Formula & Symmetry & Functional & Result \\
\hline
Ag$_{2}$AuCsTe$_{2}$ & C2/m & r²SCAN+rVV10 & electrons per atom (filled shells, Te 5s) 1.8; band centre from the valence band top (filled shells, Te 5s) -11.45 eV; electrons per atom (filled shells, Te 5p) 4.8; band centre from the valence band top (filled shells, Te 5p) -2.68 eV \\
Er$_{4}$Os$_{7}$Ge$_{6}$ & Im$\bar{3}$m & r2SCAN & electrons per atom (filled shells, Ge 4p) 2.8; band centre from the Fermi level (filled shells, Ge 4p) -3.46 eV \\
RbMnCr$_{2}$O$_{8}$ & P$\bar{1}$ & r²SCAN+U & electrons per atom (filled shells, Rb 4p) 6.0; band centre from the valence band top (filled shells, Rb 4p) -8.72 eV; electrons per atom (filled shells, Mn 3d) 4.8; band centre from the valence band top (filled shells, Mn 3d) -3.63 eV; electrons per atom (filled shells, Cr 3d) 3.9; band centre from the valence band top (filled shells, Cr 3d) -4.37 eV \\
GdSbO$_{2}$Br$_{2}$ & P4mm & r²SCAN+rVV10 & electrons per atom (filled shells, Sb 5p) 1.5; band centre from the valence band top (filled shells, Sb 5p) -4.22 eV; electrons per atom (filled shells, O 2p) 4.9; band centre from the valence band top (filled shells, O 2p) -3.65 eV; electrons per atom (filled shells, Br 4p) 5.4; band centre from the valence band top (filled shells, Br 4p) -2.26 eV \\